Simulation summary

1. monoclinic Ba$_2$CoHgO$_4$ (P2/m, #10): DFT-PBEsol mean distance from the Co site to its 2 nearest neighbours 1.716 Å